An O atom (bonded to 2 In and 1 Zn; 2.41 Å from the defect) at an O vacancy holding two H (charge +2; as one H on metal and a hydroxyl; the missing O was bonded to 2 In, 1 Ga and 1 Zn; nearest metals Ga at 1.9 Å, Zn at 2.1 Å, In at 2.3 Å, In at 2.5 Å and Zn at 3.3 Å) in amorphous InGaZnO4 (cooled at 3 K/ps) was studied in DFT (r2SCAN) (remark: not checked against measurements; a learned potential made the glass; without the cell's charged background, about 0.2 eV higher per unit of positive charge; with the core hole its sign may differ), where its O 1s binding energy shift in the initial-state approximation, relative to the O mean in the pristine film equals 0.62 eV and its initial-state contribution to the O 1s binding energy shift, referenced to the same atom with no defect present equals 0.86 eV.